* Cs3Mn2Fe4As6 (Immm): r2SCAN formation enthalpy -0.48 eV atom⁻¹
* Sr2Fe4O7N (Cc): r2SCAN formation enthalpy -1.86 eV atom⁻¹
* As8P8Te4 (P2_1/c): r2SCAN formation enthalpy 0.02 eV atom⁻¹
* CsLiCu2Se3 (P42/mmc): r2SCAN formation enthalpy -0.74 eV atom⁻¹
* CuBeP (P4/nmm): r2SCAN formation enthalpy -0.06 eV atom⁻¹
* elpasolite Cs2NaBiF6 (Fm-3m): HSEsol formation enthalpy -2.73 eV atom⁻¹
* HfTaCo4 (F-43m): r2SCAN formation enthalpy -0.15 eV atom⁻¹
* Mg2ScRuO6 (R3): r2SCAN formation enthalpy -2.53 eV atom⁻¹
* Nb4O5Cl8 (P2): r2SCAN+rVV10 formation enthalpy -2.16 eV atom⁻¹
* C (Fd-3m): r2SCAN formation enthalpy 0.11 eV atom⁻¹ [experiment: formation enthalpy = 1.89 kJ/mol (diamond, 298 K, relative to graphite)]
* ordered CdTe0.5Se0.5 (R3m): rev-vdW-DF2 formation enthalpy -0.46 eV atom⁻¹
* Y3Ni2RuGa3 (P-62m): r2SCAN formation enthalpy -0.59 eV atom⁻¹